DFT results

* BaHfO6SrTi (Pmm2, No. 25): PBEsol0 (remark: doubtful: it includes the strain energy of another functional's geometry) mixing enthalpy with respect to Cm BaSrTi2O6 and Cm BaSrHf2O6 4.395 meV/atom